A surface Ge atom (bonded to 3 Ge, and to P of the adsorbate; 0.7 Å below the adsorbate-free surface's top heavy atom) beside intact adsorbed PH3 on bare Ge(100) slab with p(2×2) dimer buckling (surface coverage 0.78 nm⁻²) was studied in r2SCAN on r2SCAN+rVV10 geometries, where its Bader atomic charge q(Ge) in the electronic ground state equals 0.07 e and its Bader charge of Ge with the core hole (hole charge included) equals -0.14 e.